| Formula | Symmetry | Method | Remark | Mean electron effective mass [m_e] |
|---|---|---|---|---|
| PbTiSr₂O₆ | C2/m | PBEsol | - | 0.39 |
| MgZn5Se6 | P3m1 | PBEsol | - | 0.10 |
| AlCuBeSe₃ | Cm | PBEsol | - | 0.16 |
| MgSbO₃ | R3̄ | PBEsol | - | 0.71 |
| YLiSSe | R3m | PBEsol | - | 0.42 |
| SrBa₂TeS₂ | Cm | r²SCAN | doubtful: two programs disagree under PBEsol | 0.45 |
| InRb₂CsI₆ | R3 | r²SCAN | - | 0.86 |
| Cd₂MgBeTe₄ | Cm | AM05 | - | 0.12 |
| ordered Ge₀.₂Si₀.₈C | I4̄m2 | mBEEF | doubtful | 0.30 |
| ordered InP₀.₈Sb₀.₂ | Cm | r2SCAN+D3(BJ) | - | 0.06 |
| ScGaCO | R-3m | MS0 | - | 0.70 |
| LiNa₂N₉ | C2/m | r²SCAN | - | 1.24 |
| Ga₅InP₆ | P3m1 | PBEsol | - | 0.18 |
| SnBaNaK | F4̄3m | TASK | - | 0.41 |
| VScBa₂O₆ | Fm3̄m | HSE06 | - | 0.88 |
| ordered Cd₀.₇₅Zn₀.₂₅S₀.₂₅Te₀.₇₅ | Amm2 | HISS | - | 0.15 |
| ordered BaCa₂PSb₀.₅As₀.₅ | I4mm | SCAN | - | 0.54 |
| Sc₂La₄O₉ | P3m1 | r²SCAN | - | 1.53 |
| CaCsRbH₄ | I4mm | r2SCAN+D3(BJ) | - | 0.76 |
| ordered Mg₀.₄Zn₀.₆Se₀.₆Te₀.₄ | Cm | PBEsol | - | 0.12 |
| AlIn₄AgSe₈ | P4̄2m | r²SCAN | - | 0.16 |
| Al₄In₃P₄As₃ | R3m | HSE12 | - | 0.34 |
| GaAsO₄ | I4₁/amd | HSE06 | - | 0.25 |
| TiAg₂MgS₄ | I4̄ | OFR2 | doubtful | 1.22 |